DFT results

| Formula | Case | Theory | Remark | Quadrupole coupling C_Q of ¹⁷O [MHz] |
|---|---|---|---|---|
| non-crystalline In–Ga–Zn oxide with [In]:[Ga]:[Zn] = 1:1:2 | O atom (bonded to 2 In, 1 Ga and 1 Zn; 2.81 Å from the defect) at an O vacancy holding one H (charge -1; as H on metal; the missing O was bonded to 1 In, 1 Ga and 1 Zn; nearest metals Ga at 1.7 Å, In at 2.2 Å, Zn at 2.4 Å, Zn at 3.1 Å and Zn at 3.2 Å) | LAK on r2SCAN geometries | such values missed their lab check; a learned potential made the glass; it may ionize in a larger cell; metals trap two of the electrons, and in HSE06 such forms are almost never as stable as charge +1 | -1.69 |